DFT results

Q: What does optB88-vdW//r²SCAN+rVV10 give for the reaction [CH3O]* + Mo(CO)6 → [CH3O]Mo(CO)5* + CO at a full inhibitor layer of trimethoxy(phenyl)silane (bound by SiPh(OMe)3 → SiC8H11O2* + CH3O*; 1.1 per nm²) on clean TiN(100) (simulation cell cross-section 1.78 nm²) (remark: not checked against measurements; an unconfirmed saddle)?
A: The apparent barrier (transition state vs. separated reactants) is 0.49 eV and the reaction barrier from the adsorbed state is 1.64 eV.

Q: What does r²SCAN+rVV10 give for (cyclopentadienyl)tris(dimethylamido)hafnium adsorbed on Cl/Si(100)-(2×1) at one Cl per dimer atom (simulation cell cross-section 1.18 nm²) (remark: an electron probably moves on adsorption)?
A: The closest approach of the molecule's H to any surface Cl atom is 2.81 Å.